the aqueous oxidation of the Si-Si bond of SiF3-SiH2CH3 (a cluster model of carbon-doped silicon) by peracetic acid (with 3 extra water molecules treated explicitly, 1 mol L⁻¹ etchant, oxidation via a multistep mechanism) was studied in PBE0-D3(BJ)/SMD//B3LYP-D4 (remark: this method missed its lab check), where its ΔG(separated reactants → reactant complex) at 25 °C equals 29.3 kJ mol⁻¹, its relative Gibbs energy of TS1 (Si-O bond forming and H transfer, 25 °C, separated reactants taken as zero) equals 39.9 kJ mol⁻¹, its Gibbs free energy of the intermediate (adduct) relative to the separated reactants at 25 °C equals 32.8 kJ mol⁻¹, its G(TS2) − G(separated reactants) for Si–O bond making, Si–Si and O–O bond breaking and H transfer at 25 °C equals 44.2 kJ mol⁻¹ and its ΔG of the product complex vs. separated reactants (25 °C) equals -506.3 kJ mol⁻¹. Within r2SCAN-D4/SMD//B3LYP-D4, the cleavage of the Si–N bond by HF in water for the Si(OH)3-N(CH3)SiH3 cluster model of SiCN (3 additional explicit water molecules, 1 M etchant, associative mechanism) (remark: this method missed its lab check) is found to have a ΔG(separated reactants → reactant complex) at 25 °C of 13.9 kJ mol⁻¹, an activation free energy from the separated reactants to the first transition state (Si–F bond formation) at 25 °C of 31.3 kJ mol⁻¹, a Gibbs free energy of the intermediate (adduct) relative to the separated reactants at 25 °C of -18.4 kJ mol⁻¹, a ΔG of TS2 vs. separated reactants (Si–N cleavage, 25 °C) of -10.7 kJ mol⁻¹ and a ΔG of the product complex vs. separated reactants (25 °C) of -47.6 kJ mol⁻¹. Within LC-ωPBE-D3(BJ)/SMD//B3LYP-D4, the cleavage of the W–O bond by HF in water for the WO2(OH)-OWO2OH cluster model of WO3 (explicit solvation +1 H₂O, etchant 1 mol·L⁻¹, initial binding of the incoming group at the metal) (remark: this method missed its lab check; includes the metal's uptake of water; the metal may hold too few waters; forms with a further bridge, which can be much lower, were left out) is found to have a ΔG(separated reactants → reactant complex) at 25 °C of 16.0 kJ mol⁻¹, a relative Gibbs energy of TS1 (W-F bond forming and H transfer, 25 °C, separated reactants taken as zero) of 22.4 kJ mol⁻¹, a ΔG of the intermediate vs. separated reactants (bond intact, new ligand other than H2O on the metal, 25 °C) of -36.1 kJ mol⁻¹ and a ΔG of the product complex vs. separated reactants (25 °C) of 4.7 kJ mol⁻¹. the aqueous cleavage of the Zr-O bond of Zr(OH)F2-OZr(OH)3 (a cluster model of ZrO2) by water (3 further explicit waters, in pure water, hydrolysis) was studied in PBE0-D3(BJ)/SMD//B3LYP-D4 (remark: this method missed its lab check; includes the metal's uptake of water; the metal may hold too few waters; forms with a further bridge, which can be much lower, were left out), where its ΔG(separated reactants → reactant complex) at 25 °C equals -76.3 kJ mol⁻¹, its Gibbs free energy of activation for Zr–O bond cleavage at 25 °C relative to the separated reactants equals -30.6 kJ mol⁻¹ and its ΔG of the product complex vs. separated reactants (25 °C) equals -48.0 kJ mol⁻¹. the aqueous cleavage of the Ge-Si bond of GeH2(SiH3)-SiH3 (a cluster model of SiGe) by water (2 further explicit waters, in pure water, direct path with no adduct) was studied in ωB97M-V/SMD//B3LYP-D4 (remark: this method missed its lab check), where its ΔG(separated reactants → reactant complex) at 25 °C equals 24.3 kJ mol⁻¹, its Gibbs free energy of the transition state (Ge–O formation, Ge–Si cleavage and H transfer) relative to the separated reactants at 25 °C equals 209.7 kJ mol⁻¹ and its ΔG of the product complex vs. separated reactants (25 °C) equals 30.3 kJ mol⁻¹. Si-H scission by NH2O⁻ (aq., SiH(GeH3)2-H cluster for SiGe) (3 additional explicit water molecules, 1 M etchant, associative mechanism) was studied in PBE0-D3(BJ)/SMD//B3LYP-D4 (remark: this method missed its lab check), where its ΔG(separated reactants → reactant complex) at 25 °C equals 28.6 kJ mol⁻¹, its Gibbs free energy of the intermediate (adduct) relative to the separated reactants at 25 °C equals 6.0 kJ mol⁻¹, its ΔG(separated reactants → TS2) at 25 °C (2 H transfers with Si–H bond breaking) equals 73.8 kJ mol⁻¹ and its ΔG of the product complex vs. separated reactants (25 °C) equals -37.1 kJ mol⁻¹. Within r2SCAN-D4/SMD//B3LYP-D4, the aqueous cleavage of the Si-O bond of Si-OH at a corner of the cube Si8O12, whose other corners bear H (a cluster model of SiO2) by H3PO4 (3 additional explicit water molecules, 1 M etchant, associative mechanism) (remark: this method missed its lab check) is found to have a ΔG(separated reactants → reactant complex) at 25 °C of 8.2 kJ mol⁻¹, an activation free energy from the separated reactants to the first transition state (Si–O bond formation) at 25 °C of 57.5 kJ mol⁻¹, a Gibbs free energy at 25 °C of adduct intermediate Int1 referenced to the infinitely separated reactants of 50.3 kJ mol⁻¹, a Gibbs free energy of the second intermediate (adduct) relative to the separated reactants at 25 °C of 67.5 kJ mol⁻¹, a G_rel of the 3rd TS (Si-O bond-breaking step, T = 25 °C, zero at isolated reactants) of 72.0 kJ mol⁻¹ and a ΔG of the product complex vs. separated reactants (25 °C) of 9.6 kJ mol⁻¹. the aqueous cleavage of the Si-N bond of SiF3-NHSiH3 (a cluster model of silicon nitride) by water (4 further explicit waters, in pure water, associative path) was studied in ωB97M-V/SMD//B3LYP-D4 (remark: this method missed its lab check), where its ΔG(separated reactants → reactant complex) at 25 °C equals 22.0 kJ mol⁻¹, its Gibbs free energy at 25 °C of adduct intermediate Int1 referenced to the infinitely separated reactants equals 9.8 kJ mol⁻¹, its Gibbs free energy of the second intermediate (adduct) relative to the separated reactants at 25 °C equals 9.3 kJ mol⁻¹, its ΔG(TS3, H transfer) vs. separated reactants at 25 °C equals 12.0 kJ mol⁻¹, its relative Gibbs energy of intermediate 3 (adduct, 25 °C, separated reactants = 0) equals -10.5 kJ mol⁻¹ and its ΔG of the product complex vs. separated reactants (25 °C) equals -42.0 kJ mol⁻¹. Within r2SCAN-D4/SMD//B3LYP-D4, the aqueous cleavage of the Si-O bond of Si(CH3)(OH)2-OSi(OH)3 (a cluster model of a low-k organosilicate) by HO2⁻ with its O-O bond intact (3 additional explicit water molecules, 1 M etchant, associative mechanism) (remark: this method missed its lab check) is found to have a ΔG(separated reactants → reactant complex) at 25 °C of -29.1 kJ mol⁻¹, an activation free energy from the separated reactants to the first transition state (Si–O bond formation) at 25 °C of 13.7 kJ mol⁻¹, a Gibbs free energy of the intermediate (adduct) relative to the separated reactants at 25 °C of 7.2 kJ mol⁻¹, a free energy of the second transition state (Si–O bond breaking and hydrogen transfer) with respect to the isolated reactants at 25 °C of 41.7 kJ mol⁻¹ and a ΔG of the product complex vs. separated reactants (25 °C) of -2.7 kJ mol⁻¹. the cleavage of the In–N bond by HBr in water for the In(OH)2(H2O)-NH2 cluster model of InN (3 additional explicit water molecules, 1 M preassociated etchant, incoming ligand binds to the metal first) was studied in ωB97M-V/C-PCM//B3LYP-D4 (remark: this method missed its lab check; includes the metal's uptake of water; the metal may hold too few waters), where its ΔG(separated reactants → reactant complex) at 25 °C equals -84.4 kJ mol⁻¹, its ΔG of the intermediate vs. separated reactants (bond intact, new ligand other than H2O on the metal, 25 °C) equals -101.5 kJ mol⁻¹ and its ΔG of the product complex vs. separated reactants (25 °C) equals -81.8 kJ mol⁻¹. the aqueous cleavage of the Si-Si bond of SiH-Si at a corner of a ten-atom cage cut from silicon and capped with H, as on a (111) face (a cluster model of silicon) by F⁻ with NH4⁺ (direct mechanism with no adduct intermediate, 3 additional explicit waters, preformed etchant complex at 1 mol/L) was studied in ωB97M-V/C-PCM//B3LYP-D4 (remark: this method missed its lab check), where its ΔG(separated reactants → reactant complex) at 25 °C equals 38.3 kJ mol⁻¹, its G(intermediate) − G(separated reactants) at 25 °C (bond broken, new group on the center) equals 95.2 kJ mol⁻¹, its Gibbs energy change from the separated reactants to transition state 2 (formation of the Si–O bond accompanied by hydrogen transfer) at 25 °C equals 111.8 kJ mol⁻¹ and its ΔG of the product complex vs. separated reactants (25 °C) equals -4.9 kJ mol⁻¹. Within r2SCAN-D4/SMD//B3LYP-D4, the cleavage of the Al–N bond by HF in water for the Al(NH2)2(NH3)-NHAl(NH2)2(NH3) cluster model of AlN (explicit solvation by 3 further H2O, 1 mol dm⁻³ etchant, mechanism in which the metal first coordinates the new ligand) (remark: this method missed its lab check; includes the metal's uptake of water; the metal may hold too few waters; forms with a further bridge, which can be much lower, were left out) is found to have a ΔG(separated reactants → reactant complex) at 25 °C of -264.8 kJ mol⁻¹, an activation free energy from the separated reactants to the first transition state (Al–F bond formation) at 25 °C of -220.2 kJ mol⁻¹, a ΔG of the intermediate vs. separated reactants (bond intact, new ligand other than H2O on the metal, 25 °C) of -269.5 kJ mol⁻¹, a ΔG of TS2 vs. separated reactants (Al–N cleavage, 25 °C) of -223.1 kJ mol⁻¹ and a ΔG of the product complex vs. separated reactants (25 °C) of -284.0 kJ mol⁻¹. the aqueous Si(OSiH3)(OH)2-OH + H3PO4 + H3O⁺ reaction (Si–O cleavage, SiO2 cluster model) (explicit solvation by 3 extra waters, 1 molar etchant in preassociated form, associative channel) was studied in ωB97M-V/C-PCM//B3LYP-D4 (remark: this method missed its lab check), where its ΔG(separated reactants → reactant complex) at 25 °C equals 31.6 kJ mol⁻¹, its free energy of activation from the separated reactants to the first transition state at 25 °C (Si–O bond formation with 2 hydrogen transfers) equals 73.2 kJ mol⁻¹, its Gibbs free energy at 25 °C of adduct intermediate Int1 referenced to the infinitely separated reactants equals 48.6 kJ mol⁻¹, its Gibbs free energy of the second intermediate (adduct) relative to the separated reactants at 25 °C equals 45.0 kJ mol⁻¹, its ΔG of TS2 vs. separated reactants (Si–O cleavage, 25 °C) equals 51.9 kJ mol⁻¹ and its ΔG of the product complex vs. separated reactants (25 °C) equals 28.6 kJ mol⁻¹. the aqueous cleavage of the Si-Sb bond of SiH2(OH)-SbH2 (a cluster model of antimony-doped silicon) by water (helped by H3PO4) (3 further explicit waters, etchant at 1 mol/L, direct path with no adduct) was studied in ωB97M-V/SMD//B3LYP-D4 (remark: this method missed its lab check), where its ΔG(separated reactants → reactant complex) at 25 °C equals 25.1 kJ mol⁻¹, its ΔG(separated reactants → TS1) at 25 °C for Si–Sb cleavage with Si–O formation and H transfer equals 76.0 kJ mol⁻¹, its G(intermediate) − G(separated reactants) at 25 °C (bond broken, new group on the center) equals 55.3 kJ mol⁻¹, its G(TS2) − G(separated reactants) for H transfer at 25 °C equals 61.7 kJ mol⁻¹ and its ΔG of the product complex vs. separated reactants (25 °C) equals -51.7 kJ mol⁻¹. the aqueous cleavage of the Si-O bond of Si(OH)2-O in the ring Si(OH)2O(SiH2O)4 (a cluster model of SiO2) by HO2⁻ (keeping its O-O bond) (3 additional explicit water molecules, 1 M etchant, associative mechanism) was studied in ωB97M-V/C-PCM//B3LYP-D4 (remark: this method missed its lab check), where its ΔG(separated reactants → reactant complex) at 25 °C equals -24.0 kJ mol⁻¹, its activation free energy from the separated reactants to the first transition state (Si–O bond formation) at 25 °C equals 12.4 kJ mol⁻¹, its Gibbs free energy of the intermediate (adduct) relative to the separated reactants at 25 °C equals -18.3 kJ mol⁻¹, its ΔG of TS2 vs. separated reactants (Si–O cleavage, 25 °C) equals 30.6 kJ mol⁻¹ and its ΔG of the product complex vs. separated reactants (25 °C) equals -6.1 kJ mol⁻¹. Within LC-ωPBE-D3(BJ)/SMD//B3LYP-D4, the aqueous cleavage of the Si-O bond of Si(CH2CH2CF3)(OH)2-OSiH3 (a cluster model of a low-k film or a silane's monolayer) by OH⁻ (3 further explicit waters, etchant at 1 mol/L, associative path) (remark: this method missed its lab check) is found to have a ΔG(separated reactants → reactant complex) at 25 °C of 0.0 kJ mol⁻¹, an activation free energy from the separated reactants to the first transition state (Si–O bond formation) at 25 °C of 53.7 kJ mol⁻¹, a Gibbs free energy of the intermediate (adduct) relative to the separated reactants at 25 °C of 27.0 kJ mol⁻¹, a ΔG of TS2 vs. separated reactants (Si–O cleavage, 25 °C) of 46.8 kJ mol⁻¹ and a ΔG of the product complex vs. separated reactants (25 °C) of -4.1 kJ mol⁻¹.